crystal; system; method; remark; ¹⁷O quadrupole coupling constant (C_Q) [MHz]
amorphous In-Ga mixed oxide with a molar In-to-Ga ratio of 1:1; "O atom (bonded to 1 In and 2 Ga; 3.32 Å from the defect) at an O vacancy (charge +2; the missing O was bonded to 2 In and 1 Ga; nearest metals In at 1.9 Å, In at 2.3 Å, Ga at 2.6 Å, Ga at 3.1 Å and In at 3.2 Å)"; LAK on r2SCAN geometries; "such values missed their lab check; a learned potential made the glass"; 5.38
amorphous multicomponent oxide with In, Ga and Zn cations in a mole ratio of 1:4:1; "O atom (bonded to 1 In, 1 Ga and 2 Zn; 3.13 Å from the defect) at interstitial H (charge -1; as a hydroxyl; nearest metals Ga at 2.4 Å, Ga at 2.6 Å, Zn at 2.7 Å, Ga at 2.8 Å and In at 3.0 Å)"; LAK on r2SCAN geometries; "such values missed their lab check; a learned potential made the glass; it may ionize in a larger cell; metals trap two of the electrons, and in HSE06 such forms are almost never as stable as charge +1"; 2.18